Calculated properties

crystal & symmetry & case & method & remark & result \\
\hline
W(CH3)4 adsorbed on Si-terminated tetragonal WSi2(112) & - & - & r2SCAN+rVV10//rev-vdW-DF2 & the same calculation in rev-vdW-DF2 missed its lab check; some starts fell apart, so it may be short-lived & formation energy (against W(s), CH4(g) and H2(g)) 3.37 eV \\
Pca2_1 Hf$_{0.5}$Zr$_{0.5}$O$_2$ (011) slab in vacuum (8 cation layers) & - & P ∥ c, alternating Hf/Zr planes, 5 H$_2$O(ads)/37 Å² on each face & r2SCAN+rVV10 & not checked against measurements & change from the bulk in the spacing between cation layers 1 and 2 (counted from the polarization's positive face) -8.8 %; change from the bulk in the spacing between cation layers 2 and 3 (counted from the polarization's positive face) 4.0 %; change from the bulk in the spacing between cation layers 3 and 4 (counted from the polarization's positive face) -0.2 %; change from the bulk in the spacing between cation layers 4 and 5 (counted from the polarization's positive face) 2.0 %; change from the bulk in the spacing between cation layers 5 and 6 (counted from the polarization's positive face) -0.1 %; change from the bulk in the spacing between cation layers 6 and 7 (counted from the polarization's positive face) -0.4 % \\
[Cr(C$_3$H$_4$N$_2$)(OH)(H$_2$O)$_4$]²⁺(aq) & - & octahedral, quartet, ligand bound by 1 ring N, protonated at ring N; ligand, in any protonation state: imidazole & B3LYP-D4/C-PCM with 12 explicit outer waters & - & mean bond length from Cr to the ligand's ring N 2.039 Å; mean bond length from Cr to hydroxide 1.925 Å; mean bond length from Cr to water 2.035 Å; number of hydrogen bonds donated to the outer waters 10; number of hydrogen bonds accepted from the outer waters 3 \\
gas-phase dissociative ionization e⁻ + GeH(NMe2)2 → Ge(NMe2)2⁺ + H + 2 e⁻ & - & - & B2GP-PLYP-D3(BJ)//ωB97X-D3(BJ) & not checked against measurements & thermochemical threshold energy at 0 K 8.56 eV \\
bixbyite In2O3 & Ia-3 & vacancy on O's site, charge +2, no free-carrier scattering & HSE06 (partly with r2SCAN force constants) + T-matrix and Boltzmann transport & the same calculation in r2SCAN missed its lab check on dopants that give free carriers; the defect's scattering is probably a little low; the change in the bonds probably reaches beyond the atoms calculated; a lower structure may have been missed; this charge state may not be the stable one & threshold defect concentration (lowering the lattice thermal conductivity at 300 K by 10%) 7.3e+19 cm⁻³ \\
alpha-quartz SiO$_2$ & - & arsenic atom occupying a silicon lattice site neighboring a nitrogen atom occupying an oxygen lattice site, charge 0, atom: N with 1 As at 1.66 Å and 1 Si at 1.67 Å, part of the defect & HSE06 ΔSCF on r2SCAN geometries & such values missed their lab check & core-level N 1s binding-energy shift (relative to N on O's site at charge -1) 2.96 eV \\
beta-Si$_3$N$_4$ & - & carbon atom occupying a silicon lattice site, most favourable atomic arrangement for each defect charge & r²SCAN & not checked against measurements & relaxation volume (charge -2, Fermi level at the valence band top) -1.4 Å³; relaxation volume (charge -2, Fermi level at the conduction band bottom) -6.1 Å³; slope of the formation energy with tensile biaxial strain in the (001) plane (charge -2, Fermi level at the valence band top) 96 meV/%; slope of the formation energy with tensile strain under uniaxial stress along [100] (charge -2, Fermi level at the valence band top, minimum over orientations) 2 meV/%; slope of the formation energy with tensile strain under uniaxial stress along [100] (charge -2, Fermi level at the valence band top, maximum over orientations) 70 meV/% \\
oxidation of the Si-Si bond in the silicon cluster model Si(SiH$_3$)(OH)$_2$-SiH$_3$ by H$_2$SO$_5$ in aqueous solution & - & extra explicit H2O: 3, etchant: 1 M and preassociated, oxidation: single-step & LC-ωPBE-D3(BJ)/SMD//B3LYP-D4 & this method missed its lab check; B3LYP-D4 and ωB97M-V disagree, so the saddle may be misplaced & Gibbs energy barrier at 25 °C (largest rise from the reactants or any minimum reached first) 146.1 kJ/mol; log10 of the Eyring rate per bond in s⁻¹ (25 °C, 1 mol/L of preassociated etchant) -12.8 \\
MoSi$_2$(10$\bar{1}$1) surface reaction SiIOH* → SiOH* + I* (hexagonal crystal structure, Si-terminated slab) & - & - & rev-vdW-DF2 & not checked against measurements; the surface itself rearranges & reaction energy (each species adsorbed separately) -0.47 eV \\
gaseous Hf(NEtMe)⁺ & - & singlet, cation of: (ethylmethylamido)hafnium & ωB97X-D3(BJ) & - & zero-point energy 3.011 eV \\
low-density amorphous InGaZnO$_4$ (5.53 g/cm³) & - & O atom (neighbours Ga at 1.88 Å (which has 4 O), In at 2.12 Å (5 O), In at 2.18 Å (5 O); 2.89 Å from the defect) at an O vacancy (charge +2; the missing O was bonded to 3 In; nearest metals In at 2.3 Å, In at 2.4 Å, In at 3.0 Å, Ga at 3.5 Å and In at 3.6 Å), 1 eV broadening, energies calibrated against the measured ZnO peak & r2SCAN with half a core hole & not checked against measurements; a learned potential made the glass; includes a lasting rearrangement of the glass & peak cross-section of the O K-edge absorption (1st of 2 peaks) 0.92 Mb; peak cross-section of the O K-edge absorption (2nd of 2 peaks) 0.84 Mb \\
an extra Ru atom in hydrogenated amorphous silicon carbonitride (SiCN:H) with 21% H & - & charge 0, mean over cells & PBEsol on r2SCAN geometries & not checked against measurements; the glass is a bond-switching model; an electronic state is unsure; the guest binds to a flaw of the glass in some cells; a lower path may be missing & barrier to migrate 10 Å from its lowest site 5.41 eV \\
non-crystalline In-Ga oxide of metal composition In:Ga = 1:2 & - & O atom (bonded to 1 In and 2 Ga; 2.86 Å from the defect) at interstitial H (charge +1; as a hydroxyl; nearest metals Ga at 2.5 Å, In at 2.6 Å, In at 2.6 Å, In at 2.9 Å and In at 2.9 Å) & r²SCAN & such values missed their lab check; a learned potential made the glass; includes a lasting rearrangement of the glass & quadrupole coupling C_Q of ¹⁷O 5.16 MHz; field-gradient asymmetry η 0.71 \\
3C-SiC & - & iron interstitial, defect charge +2, carrier-phonon scattering not included & r2SCAN + T-matrix and Boltzmann transport & this method missed its lab check on dopants that give free carriers; the defect's scattering is probably a little low; may not be converged in the phonon mesh & lattice thermal conductivity at 300 K (1e17 defects/cm³) 504 W/(m K); lattice thermal conductivity at 300 K (1e18 defects/cm³) 496 W/(m K); lattice thermal conductivity at 300 K (1e19 defects/cm³) 437 W/(m K); lattice thermal conductivity at 300 K (1e20 defects/cm³) 256 W/(m K); lattice thermal conductivity at 300 K (1e21 defects/cm³) 103 W/(m K) \\
wurtzite AlN doped with La (16.7% of all cation sites), with the dopants restricted to alternating c-planes & - & single-domain configuration, supercell of Al$_{40}$La$_8$N$_{48}$, σ$_{ij}$ = 0 for all components & r2SCAN+rVV10 & - & clamped-ion piezoelectric constant e33 -0.62 C/m²; internal-strain part of the piezoelectric constant e33 1.73 C/m²; clamped-ion elastic constant C33 409 GPa \\
the reaction TiHNCl* → TiHN* + Cl* on N/Ti-terminated TiN(100) & - & - & rev-vdW-DF2 & this method missed its lab check & activation barrier from the adsorbed reactant 1.35 eV \\